{"formula": "CdSnO3", "sg": "R3c", "case": "(11-20) surface, 11.1 Å film", "xc": "HISS+SOC", "electron affinity χ [eV]": 4.97}
{"formula": "(100) In3Al2P2As3 surface", "sg": "Imm2", "case": "6.2 Å film", "xc": "HISS", "electron affinity χ [eV]": 4.60}
{"formula": "AcGaF6 (actinium gallium fluoride)", "sg": "R-3m", "case": "(11-20)-oriented surface, 10.7 Å film", "xc": "HSE06", "electron affinity χ [eV]": 2.24}
{"formula": "(11-20) cadmium sulfide surface", "sg": "R3m", "case": "10.3 Å film", "xc": "r2SCAN", "electron affinity χ [eV]": 4.19, "experimental value": "CdS (P63mc): electron affinity 4.5 eV (approximate value)"}